Compound & Space group & Case & Method & Remark & Result \\
\hline
amorphous gallium zinc oxide with an atomic Ga:Zn ratio of 1:5 & - & Zn atom (neighbours O at 1.89, 1.94 and 2.07 Å; H at 1.66 Å; nearest metal Zn at 2.73 Å; 1.66 Å from the defect) at an O vacancy holding one H (charge +1; as H on metal; the missing O was bonded to 4 Zn; nearest metals Zn at 1.9 Å, Zn at 2.0 Å, Zn at 2.0 Å, Zn at 2.4 Å and Zn at 3.1 Å) & LAK on r²SCAN geometries & such values missed their lab check; a learned potential made the glass & C_Q(⁶⁷Zn) 22.1 MHz; electric field gradient asymmetry parameter 0.82 \\
trigonal NNb$_2$ & P$\bar{3}$1m & point defect O$_\text{i}$, most stable site, O next to 6 Nb and 2 N, O taken from H2O with release of H2 & DFT (r2SCAN) & not checked against measurements & E$_{sol}$ (no ZPE) -0.20 eV; E$_{sol}$ (with ZPE) -0.43 eV \\
(benzene)(1,3-cyclohexadiene)ruthenium adsorbed on bare θ-TaN(0001), ending in Ta & - & coverage 1.12 per nm², intact & vdW-DF2 & the same calculation in r2SCAN+rVV10 missed its lab check; partly dissociated, with a bond stretched by over 18%; the surface is metastable, as it has a lower form & adsorption energy E$_{ads}$ (negative = exothermic) -3.07 eV \\
intermediate in the aqueous oxidation of the Si-Si bond of SiF2-Si on an edge of a ten-atom cage cut from silicon and capped with H, as on a (100) face (a cluster model of silicon) by H2O2 with HF & - & 3 further explicit waters, etchant at 1 mol/L, its parts already together, multistep oxidation; at this point: adduct & B3LYP-D4/C-PCM & - & Si-Si bond distance (bond to the leaving group) 2.371 Å; new Si–O bond length 1.856 Å; angle θ between the newly formed bond and the bond to the leaving group (LG) 86 degrees \\